aluminum nitride, Ti–Ge defect pair (Ti_Al–Ge_Al), charge -2, atom: N with 3 Al at 1.79 to 1.98 Å and 1 Ti at 1.89 Å, 1.9 Å from the defect by HSE06 ΔSCF on r2SCAN geometries (remark: such values missed their lab check) -> N 1s XPS chemical shift relative to the defect-free host -2.53 eV
bare Ta(110), N atom (in H3N2; bonded to H and N, and to 2 Ta of the surface) of the adsorbed product of the step N2H4 → NHNH2* + H* (N2H4 dissociates at a bond to H), coverage 0.81 per nm² by RPBE ΔSCF on r2SCAN+rVV10 geometries (remark: not checked against measurements; the product may have lower forms) -> N 1s binding energy shift with respect to N bound to 2 H and another N in gaseous N2H4 (adsorbate-free surface's work function added) -2.04 eV